First-principles data

Sr2ZrTiO6 (I4/m), +1.5% biaxial strain in the (110) plane / rigid-ion Morse (force field) / V/N 13.3 Å³/atom
ordered Sn₀.₃₇₅Si₀.₆₂₅ (C2/c), -1.2% strain applied along the [100] axis / PBE0@PBE / calculated minimum direct band gap 1.691 eV
GaIn₂P₂As (Imm2), (001) plane strained biaxially by +1.5% / GW (G0W0 from PBE) / calculated bandgap energy 0.66 eV
SnNbSr₂O₆ (I4/m) / PBE (remark: doubtful: it includes the strain energy of another functional's geometry) / E_f -2.47 eV per atom
thortveitite-type indium disilicate / PBE / calculated minimum direct band gap 2.887 eV
c-boron nitride / revPBE+D3(BJ) / average high-frequency dielectric constant 4.622 [measured: electronic permittivity = 4.5 (zincblende)]
Na6GeSe (P-6m2) / PBEsol / DOS near EF (about ±0.2 eV) 0.277 states/eV per atom
ScLuCaTe₂Se₂ (P2/m) / HSE06 / calculated bandgap energy 1.31 eV
SnSi₂GeO₈ (P1̄) / PBEsol / calculated bandgap energy 2.46 eV
ferrous chloride, ultrathin sheet / PBEsol / DOS near EF (about ±0.2 eV) 0.725 states/eV per atom / DOS spin polarization near EF -100 % / maximum local spin moment 3.494 Bohr magnetons
marcasite-type iron diselenide / r2SCAN (remark: doubtful) / electron band mass 1.48 mₑ
CuRh (P6̄m2) / SevenNet-l3i5 (machine-learned potential) / minimum optical phonon frequency ω_min at the Γ point (imaginary modes negative) 105.3 1/cm
MgCuPCl (Pmm2), +0.75% uniaxial strain along [100] / PBE / maximum first-shell bond length around phosphorus 2.503 Å / mean strain normal to the load axis -0.100 %
VWS₂Te₂ (P3m1), (0001) plane strained biaxially by +4.5% / LDA / density of states at the Fermi level 0.520 states/eV per atom / DOS spin polarization near EF -70.28 % / maximum local spin moment 0.546 Bohr magnetons
L10 NiFe (P4/mmm), +1% uniaxial strain along [001] / MACE-MPA-0 (machine-learned potential) / total energy per atom referenced to zero strain 0.803 meV/atom / longitudinal stress in uniaxial tension (+) or compression (−) 2.269 GPa
CuSr₂O₄ (I4/mmm), -1.5% strain applied along the [001] axis / LDA / lattice parameter a 3.807 Å / lattice constant c 11.89 Å / density 5.836 g/cm³ / mean distance to the closest neighbouring atom 2.030 Å / smallest first-neighbour distance of copper 1.876 Å / maximum first-shell bond length around copper 1.904 Å [measured: unstrained CuSr2O4 (I4/mmm): a = 3.795, c = 12.507 Å (oxygen content 4-δ)]